[DFT-r2SCAN] Cu substituting for Si at the tetragonal MoSi2(110)/N-terminated TiN(111) coincidence interface, one impurity atom per 0.71 nm², near-coincidence match of 4:9 surface cells, in-plane rotation 0.1°, misfit accommodated by straining TiN 0.9% and 0.6% (remark: not checked against measurements; an idealized interface, with no sites tried inside the TiN; the solute relaxes over 1 Å off that site): segregation energy from a substitutional site in bulk MoSi2 (negative if bound) (most stable site) = -0.40 eV